{"compound": "interstitial H near the interface of SiO2 on Si(001) under 1.5% biaxial compression", "system": "d = 0.5 Å from interface 1 into a-SiO2, bonding: 1 Si (q = +1), 1 Si (q = -1)", "method": "HISS", "remark": "one site in one model; one charge is only metastable; a lower state of another sort isn't counted; the same calculation in HSE06 missed its lab check", "trap energy ET − EV for the +1/-1 transition, referenced to the Si valence band [eV]": 1.63}